DFT results

BaAg2HfSe4 (I222, No. 23), (001)-oriented surface, 4.2 Å slab by DFT-PBEsol → ionization potential (IP) 5.74 eV
ScSH (P-6m2, No. 187), (11-20)-oriented surface, 3.5 Å slab by DFT-r2SCAN → ionization potential (IP) 6.36 eV
Sn3Se3S, nanosheet by DFT-HSE06 → ionization potential (IP) 5.20 eV
thallium hexafluorogermanate (Fm-3m, No. 225), (110)-oriented surface, 12.0 Å slab by DFT-r2SCAN → ionization potential (IP) 8.12 eV
Si4C3Ge (Pmc21, No. 26), (010)-oriented surface, 11.3 Å slab by EV93 → ionization potential (IP) 4.72 eV
GaAl4AsSb4 (Imm2, No. 44), (100)-oriented surface, 4.3 Å slab by DFT-HSE06 → ionization potential (IP) 5.62 eV
Rb2NaMnO4 (P21/m), (010) surface, 8.9 Å film by HSEsol → ionization potential (IP) 5.32 eV
Al2V2O7 (C2/c, No. 15), (001)-oriented surface, 9.7 Å slab by LDA+U → ionization potential (IP) 6.10 eV
AsSe2 (C2/m, No. 12), nanosheet, 5L by r²SCAN+D3(BJ) → ionization potential (IP) 5.15 eV
PbSn5Te6 (C2/m), (010) surface, 13.4 Å film by SCAN → ionization potential (IP) 4.61 eV
W3Mo2S7Se3 (Cm, No. 8), nanosheet, 2L by HSE06+D3(BJ) (remark: doubtful) → ionization potential (IP) 5.08 eV
bismuth selenobromide, nanosheet by HSE12s (remark: doubtful) → ionization potential (IP) 7.16 eV
Li2TeS3 (P21/c, No. 14), (001)-oriented surface, 7.7 Å slab by DFT-PBEsol → ionization potential (IP) 5.59 eV
AgCdAlTe3 (Cm, No. 8), (010)-oriented surface, 4.4 Å slab by HISS+SOC → ionization potential (IP) 5.98 eV
BiSF (P3m1, No. 156), nanosheet, 3L by mBEEF (remark: doubtful) → ionization potential (IP) 7.48 eV
Pb3CdSeTe3 (Cm, No. 8), (010)-oriented surface, 8.8 Å slab by DFT-r2SCAN → ionization potential (IP) 5.04 eV
RbNiBr3 (P63/mmc), (10-10) surface, 6.3 Å film by WC (remark: not the ground state) → ionization potential (IP) 4.69 eV
Sr2SnS3 (C2/c, No. 15), (100)-oriented surface, 12.6 Å slab by DFT-PBEsol → ionization potential (IP) 3.09 eV
La2AsSb (P63/mmc, No. 194), (11-20)-oriented surface, 4.4 Å slab by WC → ionization potential (IP) 3.57 eV
CaCuAs (P-6m2), (11-20) surface, 4.1 Å film by r²SCAN+rVV10 → ionization potential (IP) 3.43 eV
ScBiSb2Se6 (Cm, No. 8), nanosheet, 2L by r²SCAN+D3(BJ) (remark: doubtful) → ionization potential (IP) 4.90 eV
Sr3RuC4 (C2/m, No. 12), (010)-oriented surface, 7.5 Å slab by DFT-PBEsol → ionization potential (IP) 1.05 eV
lead sulfide (P63/mmc, No. 194), (11-20)-oriented surface, 8.1 Å slab by revTPSS → ionization potential (IP) 4.39 eV; vs measured: PbS (Fm-3m): ionisation energy = 5 eV (photoemission threshold)
SrCaGe (F-43m), (110) surface, 5.2 Å film by DFT-r2SCAN → ionization potential (IP) 2.86 eV